Computed values

| Formula | Case | Method | Remark | Result |
|---|---|---|---|---|
| vacuum-separated HfO2 (100) slab containing 6 cation planes and constructed from the antipolar orthorhombic structure (space group Pbca) | Miller indices referred to a 10.0 × 5.2 × 5.0 Å cell, 2 H2O adsorbed per 26 Å² surface cell on each side | HSE06 on r²SCAN+rVV10 geometries | not checked against measurements; sensitive to the arrangement of H; the k-mesh can miss a band edge | two-surface average ionization energy (IE) 8.11 eV; average electron affinity (EA) of the top and bottom surfaces 1.96 eV; calculated VBM–CBM gap (counting any surface states) 6.1 eV |
| (0001) slab in vacuum with 6 cation layers cleaved from bulk wurtzite AlN (space group P6_3mc) | 2×2 supercell, 3 Cl⁻ adsorbed on the positive surface and as many H⁺ on the negative surface per 33 Å² cell | one-shot HSE06 on r²SCAN+rVV10 orbitals and geometries | not checked against measurements; sensitive to the arrangement of H; the k-mesh can miss a band edge | ionisation energy EI on the P+ side 8.63 eV; ionization potential (IP) of the negative polar face 4.19 eV; P+ surface electron affinity 5.25 eV; depth of the conduction band minimum below the vacuum level of the negative polar face 0.81 eV; calculated VBM–CBM gap (counting any surface states) 3.4 eV |
| freestanding 6-cation-layer (-201) slab cleaved from bulk C2/m β-Ga2O3 | indices based on a 12.2 × 3.0 × 5.8 Å unit cell, bare surfaces | one-shot HSE06 on r²SCAN+rVV10 orbitals and geometries | this method missed its lab check; the k-mesh can miss a band edge | IP (bulk VBM, average of both sides) 9.17 eV |
| unsupported 6-cation-layer (100) slab cleaved from ferroelectric o-ZrO2 (Pca21) | polar axis ∥ c, surface O-to-F exchange (2 F per O) at a coverage of 1 exchanged O per 26 Å² on each face | r²SCAN+rVV10 | not checked against measurements; the k-mesh can miss a band edge | two-surface average ionization energy (IE) 8.30 eV; average electron affinity (EA) of the top and bottom surfaces 3.71 eV; calculated VBM–CBM gap (counting any surface states) 4.6 eV |